First-principles data

[DFT-r2SCAN] orthorhombic In2Al2NAs3 [Pmm2, orthorhombic], -1% uniaxial strain parallel to [001]: calculated energy band gap = 0.00 eV